## Sn2Pt3S3Se7 (space group No. 156), Cr_Sn (next to 6 Se), 1 out of 6
rVV10 results
lattice parameter along the a axis: 3.798 Å
lattice parameter c: 26.79 Å
doped-site bond distance d_avg, averaged over the 6 nearest neighbours: 2.560 Å
volume change per atom: -2.157 %

## MgLa2Pd3As4 (space group C222)
r²SCAN results
lattice parameter along the a axis: 6.216 Å
length of lattice vector b: 6.225 Å
lattice parameter c: 10.51 Å

## In3Ga2As2Sb3 (space group No. 160), N_As (next to 4 In), 1 out of 8
r²SCAN results
lattice parameter along the a axis: 4.351 Å
lattice parameter c: 53.31 Å
doped-site bond distance d_avg, averaged over the 4 nearest neighbours: 2.278 Å
volume change per atom: -2.837 %

## Y5AgZn2 (space group No. 69), Lu_Y (15-fold site), 1 out of 20
r²SCAN results
lattice parameter along the a axis: 10.42 Å
length of lattice vector b: 10.42 Å
lattice parameter c: 15.28 Å
doped-site bond distance d_avg, averaged over the 15 nearest neighbours: 3.537 Å
volume change per atom: -0.472 %

## Ni8Cu (space group No. 139)
r²SCAN results
lattice parameter along the a axis: 7.406 Å
lattice parameter c: 3.486 Å

## PdPtSn (space group P-62m), Bi substituting for Sn (next to 6 Pd and 3 Pt), 1 in 9
r²SCAN results
lattice parameter along the a axis: 7.310 Å
lattice parameter c: 3.416 Å
doped-site bond distance d_avg, averaged over the 9 nearest neighbours: 2.844 Å
volume change per atom: 1.072 %

## PdTeI (space group No. 131), Cu_Pd, 1 out of 8
r²SCAN results
lattice parameter along the a axis: 7.960 Å
lattice parameter c: 5.728 Å
doped-site bond distance d_avg, averaged over the 6 nearest neighbours: 2.777 Å
volume change per atom: -0.011 %

## alpha-silver gallium oxide (space group No. 166), Cr_Ga, dopant: Cr, 25%
HSE06 results
lattice parameter along the a axis: 3.004 Å
lattice parameter c: 18.54 Å
doped-site bond distance d_avg, averaged over the 6 nearest neighbours: 2.000 Å
volume change per atom: -0.005 %

## ZrTi2Sn2S10 (space group No. 156), Br_S (site 6 of 10), 1 out of 30
r2SCAN+D3(BJ) results
lattice parameter along the a axis: 3.580 Å
lattice parameter c: 29.17 Å
doped-site bond distance d_avg, averaged over the 3 nearest neighbours: 2.821 Å
volume change per atom: 0.675 %

## Ta2Co (space group I4/mcm), Cd substituting for Ta, 1 in 16
r²SCAN results
lattice parameter along the a axis: 6.086 Å
lattice parameter c: 4.977 Å
doped-site bond distance d_avg, averaged over the 15 nearest neighbours: 2.998 Å
volume change per atom: 0.445 %

## Fr3Bi (space group No. 225), Sn_Bi, 1 out of 8
r²SCAN results
lattice parameter along the a axis: 9.613 Å
doped-site bond distance d_avg, averaged over the 8 nearest neighbours: 4.148 Å
volume change per atom: 0.564 %

## In2Al5As5Sb2 (space group No. 8)
r²SCAN results
lattice parameter along the a axis: 7.277 Å
length of lattice vector b: 4.201 Å
lattice parameter c: 24.13 Å